Simulation summary

r2SCAN+rVV10 run on Ba15MnP48 (space group P1, No. 1) (remark: the magnetic order is undecided) finished: largest atomic moment = 4.30 μB, magnetisation = 0.04 T, lead of parallel spins over the best other order = 0.0 meV per magnetic atom